Simulation summary

r2SCAN gives Ta$_7$MoSi$_4$ (tantalum molybdenum silicide) in Immm (two dopants in close proximity) a minimum Mo–Mo separation of 2.807 Å.